DFT results

With revPBE, we obtain for a (111)-oriented surface of potassium hexachloromolybdate(IV) (K2MoCl6) (Fm-3m, cubic) (film 5.6 angstroms in thickness) a work function of 5.01 eV.

Calculations on a (100) film of NaZnSb (about 11 Å thick, with K for the outermost Na) with hybrid DFT (HSE06) yield an ionization energy of 3.08 eV.